Computed values

We ran DFT (PBEsol) on NaSbSe2 (No. 166) (-1.5% biaxial strain parallel to (11-20)) and found that its lowest optical phonon at the zone centre (negative if imaginary) is 74.14 cm⁻¹.

We ran DFT (PBEsol) on Lu2NbBiO8 (lutetium niobium bismuth oxide) (No. 5) and found that its lowest optical phonon at the zone centre (negative if imaginary) is 80.08 cm⁻¹, its mean electronic relative permittivity is 5.981 and its long-wavelength refractive index (mean over directions) is 2.446.

We ran DFT (PBEsol) on Sn5SSe2Te2 (No. 160) and found that its lowest optical phonon at the zone centre (negative if imaginary) is 13.55 cm⁻¹.

We ran hybrid DFT (HSE06) on TaNiSi (F-43m) (at 5 GPa) and found that its lowest optical phonon at the zone centre (negative if imaginary) is 249.2 cm⁻¹.

We ran DFT (PBEsol) on Hf3AuAl3Si2 (hafnium gold aluminum silicide) (No. 189) and found that its lowest optical phonon at the zone centre (negative if imaginary) is 73.95 cm⁻¹, its resistivity from phonons at 300 K (in the basal plane) is 125.3 μΩ cm, its resistivity from phonons at 300 K (along c) is 136.7 μΩ cm, its electron-phonon coupling constant λ is 1.159 and its electrons' mean free path at 300 K is 3.095 nm.

When YNiP2 (yttrium nickel phosphide) (No. 119) is calculated with DFT (PBEsol), the lowest optical phonon at the zone centre (negative if imaginary) is 169.9 cm⁻¹.

We ran DFT (PBEsol) on ScGe (scandium germanide) (No. 63) and found that its lowest optical phonon at the zone centre (negative if imaginary) is 113.7 cm⁻¹.

We ran hybrid DFT (HSE06) on intermetallic Y3PdAg2 (No. 123) (under 1 GPa pressure) and found that its lowest optical phonon at the zone centre (negative if imaginary) is 57.29 cm⁻¹.

We ran MACE-MPA-0 (machine-learned potential) on LiLaAg2P2 (lithium lanthanum silver phosphide) (No. 164) and found that its lowest optical phonon at the zone centre (negative if imaginary) is 69.16 cm⁻¹.

We ran DFT (PBEsol) on NaFeS3 (R-3) (+1% biaxial strain in the (0001) plane) and found that its lowest optical phonon at the zone centre (negative if imaginary) is 64.95 cm⁻¹.

When antiperovskite Mn3HgN is calculated with PET-OMat-S (machine-learned potential) (remark: not the ground state), the lowest optical phonon at the zone centre (negative if imaginary) is 138.1 cm⁻¹.

We ran hybrid DFT (HSE06) on Ag2Ga2S3Te (No. 5) ((010) biaxial strain, ε∥ = +1.5%, ε⊥ = 0) and found that its lowest optical phonon at the zone centre (negative if imaginary) is 35.84 cm⁻¹.